DFT results

Task: estimate the r2SCAN result for orthorhombic FeNi2Au (#47).
Answer: V_zz at the Au nucleus -9.55 ×10²¹ V/m², EFG asymmetry (Au) 0.86, magnitude of e²qQ/h at the Au site 126 MHz and highest Au NQR frequency 70.5 MHz

Q: What does r²SCAN+rVV10 give for Cs2AgHgCl5 (Cmc21)?
A: The V_zz at the Hg nucleus is -21.0 ×10²¹ V/m², the EFG asymmetry (Hg) is 0.66, the magnitude of e²qQ/h at the Hg site is 196 MHz and the highest Hg NQR frequency is 105 MHz.

Q: What does r2SCAN give for monoclinic La4SnSi3 (#8)?
A: The V_zz at the Sn nucleus is -16.2 ×10²¹ V/m².

Q: What does r2SCAN give for La2PtSn4 (Amm2)?
A: The V_zz at the Pt nucleus is -3.33 ×10²¹ V/m² and the EFG asymmetry (Pt) is 0.36.